crystal  symmetry  system  method  result
SrTa2Nb2O6  P4/mmm, tetragonal  substitutional Ti on the Ta site, site fraction 1/6  hybrid DFT (HSE06)  DOS within ~0.4 eV of EF 0.145 states/eV per atom
ordered In0.5Al0.5S  C2/m, monoclinic  substitutional Cl on the S site (2-fold site), site fraction 1/16  DFT (LDA)  DOS within ~0.4 eV of EF 0.058 states/eV per atom
Ni5PdFe2  I4/mmm, tetragonal  -  DFT (r2SCAN)  DOS within ~0.4 eV of EF 0.638 states/eV per atom; spin polarization around the Fermi energy -59.48 %; maximum local spin moment 3.216 Bohr magnetons
TaSn2S4Se2  P1, triclinic  -  DFT (LDA)  DOS within ~0.4 eV of EF 0.248 states/eV per atom
Ti4CuAg11  Pm-3m, cubic  -  DFT-PBEsol  DOS within ~0.4 eV of EF 0.784 states/eV per atom
Sn2Si9C  P3m1  -  DFT (LDA)  DOS within ~0.4 eV of EF 0.163 states/eV per atom
Mg3Sc2Co2  P2/m, monoclinic  -  vdW-DF-C09  DOS within ~0.4 eV of EF 0.795 states/eV per atom
ordered In0.5Ga0.5S  I4/mcm, tetragonal  substitutional Si on the Ga site, site fraction 1/8  DFT (r2SCAN)  DOS within ~0.4 eV of EF 0.048 states/eV per atom